First-principles data

Crystal & Space group & Functional & Result \\
\hline
V2HO & R-3m & r2SCAN & density 5.92 g/cc; cohesive energy (E$_{coh}$) 4.80 eV/atom; N(E$_F$) 0.47 per eV per atom \\
Bi2Ga2Se5 & P-3m1 & r²SCAN+D4 & density 6.41 g/cc; energy relative to competing phases 67 meV per atom \\
Pb$_4$Se$_3$Cl$_2$ & P$\bar{3}$m1, no. 164 & r²SCAN+rVV10 & density 7.11 g/cc; energy relative to competing phases 40 meV per atom; cohesive energy (E$_{coh}$) 3.46 eV/atom \\
Mg$_2$LuS$_3$ & C2/m, no. 12 & r2SCAN & density 4.84 g/cc; energy relative to competing phases 139 meV per atom; cohesive energy (E$_{coh}$) 4.46 eV/atom; N(E$_F$) 0.35 per eV per atom \\
W$_3$CsSe$_9$ & P1, no. 1 & r²SCAN+rVV10 & density 6.66 g/cc; cohesive energy (E$_{coh}$) 4.42 eV/atom; N(E$_F$) 0.101 per eV per atom \\
NaPd3H2 & P4/mmm & r2SCAN & density 8.19 g/cc; cohesive energy (E$_{coh}$) 3.15 eV/atom; N(E$_F$) 0.24 per eV per atom \\
InCaCl$_3$ & R$\bar{3}$, no. 148 & r²SCAN+rVV10 & density 2.78 g/cc; energy relative to competing phases 54 meV per atom; cohesive energy (E$_{coh}$) 3.79 eV/atom \\
ScSiB & P$\bar{6}$m2, no. 187 & r2SCAN & density 3.57 g/cc; energy relative to competing phases 39 meV per atom; cohesive energy (E$_{coh}$) 5.66 eV/atom; N(E$_F$) 0.15 per eV per atom \\